r2SCAN run on RuCuP (space group F-43m), on the lattice of RuPdP finished: mean distance to the nearest neighbour = 2.407 Å, mean distance from the Cu site to its 4 nearest neighbours = 2.407 Å
PBEsol run on CuGa3As2Se2 (space group P-4m2, tetragonal) finished: formation energy = -0.4 eV per atom